DFT results

* OH-containing amorphous SiO2 (OH/Si molar ratio 1/6, cell composition Si36O75H6), reaction Si-OH + CH3OH → Si-OCH3 + H2O of one molecule with one Si-OH bond, mean over 3 typical bonds: r2SCAN+rVV10 (remark: barely checked against measurements; the glass is a bond-switching model; probably about 0.2 eV too low, to judge by coupled cluster on molecules; at some sites a higher saddle may lie on the way; at some sites it includes the molecule's move from another atom, where it may react more easily) activation barrier (from the molecule's lowest state beside the bond) 1.49 eV